According to r2SCAN meta-GGA, an O atom (bonded to 1 Ga and 2 Zn; 2.48 Å from the defect) at an O vacancy (charge +2; the missing O was bonded to 3 In and 1 Zn; nearest metals Zn at 1.7 Å, In at 2.2 Å, In at 2.3 Å, Ga at 3.1 Å and Ga at 3.3 Å) in amorphous-phase InGaZnO4 (remark: such values missed their lab check; a learned potential made the glass; includes a lasting rearrangement of the glass) has a ¹⁷O quadrupolar coupling constant C_Q of 7.01 MHz and a η (EFG) of 0.44.